Simulation summary

Hf₄ZrC₂N₃ (Imm2, no. 44) by DFT-PBE -> volume per atom 12 Å3/atom
Cd5S2SeTe2 (Cm) by AM05 -> calculated energy gap between occupied and unoccupied states 0.046 eV
BaHfFe₂Si₂ (P4mm, no. 99), neutral missing hafnium atom, relative to the pure elements, supercell of 24 atoms by DFT-PBE -> formation energy E_f 2.2 eV
Ge₃Si (P6₃mc, no. 186), neutral silicon-on-germanium antisite defect (next to 1 Ge and 3 Si), 32-atom supercell by DFT (LDA) -> average outward displacement of the defect's nearest neighbors -0.031 Å, largest displacement of a host atom 0.038 Å
diamond cubic Si(001) surface (Fd3̄m, no. 227), hydrogen-terminated film, 9.5 Å thick by DFT-r2SCAN -> E_vac − E_CBM 3.7 eV
Cd3SSeTe (Imm2), (010) surface, 4.4 Å film by PW91 -> calculated Eg^dir 1.688 eV
B2 CoGa(110) surface, 10.2 Å thin film by MS2 -> vacuum work function 4.9 eV
WMoSi₄ (Cmmm, no. 65) by WC -> N(E) within ~0.2 eV of EF 0.085 states/eV per atom